First-principles data

We ran ωB97M-V/SMD//B3LYP-D4 on the transition state in the aqueous cleavage of the Hf-N bond of Hf(OH)3-NH2 (a cluster model of the oxidised surface of a nitride of Hf) by water (3 further explicit waters, in pure water, hydrolysis; at this point: Hf-N breaks) and found that its bond order (Wiberg) of the Hf–N linkage to the departing fragment is 0.13.